Calculations on a (100) slab of Fe2PdAl2B2 in No. 65 (4.3 Å thick) with PBEsol+DMFT yield a largest screened d-shell local moment in the paramagnetic phase of 1.259 Bohr magnetons, a maximum instantaneous local moment of a d shell of 2.058 Bohr magnetons and a m*/m_band of 2.675. With PBEsol+DMFT, we obtain for a (0001) slab of CoNi3Cu2 in No. 164 (12.2 Å thick) a largest screened d-shell local moment in the paramagnetic phase of 1.660 Bohr magnetons and a maximum instantaneous local moment of a d shell of 1.858 Bohr magnetons. With PBEsol+DMFT, we obtain for the point defect Cr_Al in B2 IrAl (1 out of 16) a largest screened d-shell local moment in the paramagnetic phase of 3.718 Bohr magnetons and a maximum instantaneous local moment of a d shell of 3.894 Bohr magnetons. Calculations on the neutral point defect Va_Ti in Ti2Ir2Sn in No. 127 (30-atom host supercell) with PBEsol+DMFT yield a largest screened d-shell local moment in the paramagnetic phase of 0.107 Bohr magnetons and a maximum instantaneous local moment of a d shell of 1.570 Bohr magnetons. Calculations on the neutral point defect Va_Hf (site 1 of 3) in Hf3Ti2NbO10 in No. 8 (48-atom host supercell) with PBEsol+DMFT yield a largest screened d-shell local moment in the paramagnetic phase of 0.965 Bohr magnetons and a maximum instantaneous local moment of a d shell of 1.522 Bohr magnetons. Calculations on Mn3N2 in P4/mmm with PBEsol+DMFT yield a largest screened d-shell local moment in the paramagnetic phase of 4.194 Bohr magnetons and a maximum instantaneous local moment of a d shell of 4.300 Bohr magnetons. Calculations on Mn2HfZr2S8 in No. 12 with PBEsol+DMFT yield a largest screened d-shell local moment in the paramagnetic phase of 4.752 Bohr magnetons and a maximum instantaneous local moment of a d shell of 4.779 Bohr magnetons. With PBEsol+DMFT, we obtain for a (010) slab of CoTi2S4 in No. 12 (6.6 Å thick) a largest screened d-shell local moment in the paramagnetic phase of 0.665 Bohr magnetons, a maximum instantaneous local moment of a d shell of 1.544 Bohr magnetons and a m*/m_band of 1.666. Calculations on Br substituting for F in LiSrCuF6 in P312 (1 in 18) with PBEsol+DMFT yield a largest screened d-shell local moment in the paramagnetic phase of 1.827 Bohr magnetons and a maximum instantaneous local moment of a d shell of 1.868 Bohr magnetons. Calculations on a (001) slab of RuZnO4 in No. 13 (5.0 Å thick) with PBEsol+DMFT yield a largest screened d-shell local moment in the paramagnetic phase of 0.930 Bohr magnetons and a maximum instantaneous local moment of a d shell of 1.824 Bohr magnetons. With PBEsol+DMFT, we obtain for NbW in No. 129 a largest screened d-shell local moment in the paramagnetic phase of 0.083 Bohr magnetons, a maximum instantaneous local moment of a d shell of 1.719 Bohr magnetons and a m*/m_band of 1.050. Calculations on a (311) slab of awaruite (Ni3Fe) (4.2 Å thick) with PBEsol+DMFT yield a largest screened d-shell local moment in the paramagnetic phase of 2.744 Bohr magnetons and a maximum instantaneous local moment of a d shell of 2.885 Bohr magnetons.